{"compound": "monoclinic Ti2CrCoAs2", "space_group": "P21/m", "method": "optB88-vdW", "largest atomic moment [μB]": 1.26, "magnetisation [T]": 0.00, "size of the spin polarisation at Fermi level [%]": 0.00, "lead of parallel spins over the best other order [meV per magnetic atom]": -42}
{"compound": "trigonal Cd5MnO4(OH)7F2", "space_group": "P3m1", "method": "r²SCAN+rVV10", "density [g/cm³]": 4.03, "energy above competing phases [meV/atom]": 102, "cohesive energy [eV/atom]": 3.60}